At the PBEsol level, TaNb$_3$P$_4$ [Imm2, #44] shows a density of states N(E) averaged over approximately E$_F$ ± 0.2 eV of 0.207 states/eV per atom.
According to PBE, La$_3$Sn [Pm$\bar{3}$m, #221] has a density of states N(E) averaged over approximately E$_F$ ± 0.2 eV of 1.372 states/eV per atom and an average Fermi velocity of 3.102 10⁵ m/s.